Q: What does r2SCAN+rVV10 give for the ZnO (0001) facet (wurtzite, fluorinated, bridging F density 5.6 nm⁻²) after an areal HF uptake of 7.4 nm⁻² (1.08 nm^2 surface supercell) (remark: a rebuilt layer, which a real surface needn't reach; from a provisional projection; the polar slab has an unscreened field)?
A: The mean F-Zn ICOHP (added F bonded to 4 Zn, with at least one of those over 0.6 Å above it) is -0.89 eV and the mean F-Zn bond order ICOBI (added F bonded to 4 Zn, with at least one of those over 0.6 Å above it) is 0.09.